monoclinic Te₂O₅(001) covered by hexagonal ScB₂(0001)
functional: r²SCAN+rVV10
remark: this method failed a lab check: work of separation
work of separation: 3.17 J m⁻²

stannite Cu₂CdSnTe₄(001) deposited on cubic GaN(100)
functional: r²SCAN+rVV10 with HSE06 band edges
valence-band offset (Cu₂CdSnTe₄ minus GaN): 2.37 eV
conduction-band offset (Cu₂CdSnTe₄ minus GaN): -0.12 eV

Pnma CaSnO3(100) on Fm-3m PbSe(110)
functional: r²SCAN+rVV10 with HSE06 band edges
valence-band offset (CaSnO₃ minus PbSe): -3.15 eV

interface between LaCu₂ and GaAs(001)
functional: r²SCAN
interface energy E_int: -1.34 J m⁻²